Cu3NiP6Pd2 (space group #148) by HSE06 => average volume per atom 14.6 Å³/atom
Al4Ca3Zn2 (space group #189) by HSE06 => theoretical bandgap 0.00 eV
LaO3Y (space group #164), -1% uniaxial strain along [0001] by r2SCAN (remark: without LO-TO splitting) => highest phonon wavenumber at q = 0 (without LO–TO splitting) 555 1/cm
β-AlLiO2 by DD-r²SCANH => theoretical bandgap 9.22 eV
cubic CdO2, -2.4% biaxial strain in the (110) plane by HSE06 => theoretical bandgap 3.07 eV
N3V4 (space group #139) by r2SCAN => average volume per atom 9.4 Å³/atom
Co2MgTa (space group #123), -0.8% biaxial strain in the (001) plane by LDA => magnetic moment 0.00 Bohr magnetons per atom
Ag5Sr (space group #191), +1.5% biaxial strain in the (11-20) plane by PBEsol => lowest Γ-point phonon frequency excluding acoustic modes (imaginary reported as negative) 46.36 1/cm
BaMg2H6 (space group P4/mmm) by PET-OMAD-S (machine-learned potential) => isotropic shear modulus μ (Hill approximation) 21.92 GPa, Young's modulus (Voigt–Reuss–Hill average) 55.89 GPa, C11 75.46 GPa, C12 13.34 GPa, C13 28.94 GPa, C33 82.35 GPa
HgSe4SiTl2 (space group #121), +2.4% shear strain between [110] and [001] by r2SCAN => strain energy E_s 0.407 meV/atom, shearing stress 0.203 GPa
Hf2V3Ni (space group R-3m) by r²SCAN+rVV10 => enthalpy of formation -0.17 eV atom⁻¹
Ti2FeAl3 (space group R-3m) by r2SCAN => average volume per atom 15.1 Å³/atom
AuIn2Sn (space group #6), on the lattice of AuAgIn2 by N12 => N(E) within ~0.2 eV of E_F 0.377 states/eV per atom, average Fermi velocity 9.860 10⁵ m/s
BaLa2O6Sn (space group #146), on the lattice of SrLa2SnO6 by HSEsol+SOC => theoretical minimum vertical band gap 5.478 eV
NbNiTa (space group #46) by PBEsol => longitudinal wave speed c_L in a polycrystal 5.167 km/s, polycrystalline transverse sound velocity 2.512 km/s, elastic Debye temperature θ_D 338.9 K
CrNaS4Ti (space group #8), at 2.5 GPa by LDA (remark: doubtful: the gap is so narrow that the bands may be crossed or inverted) => theoretical bandgap 0.09 eV